We ran r²SCAN+rVV10 on Ce3Cs4PuSe8 in R-3m, No. 166 and found that its average electron effective mass is 21.00 m_e.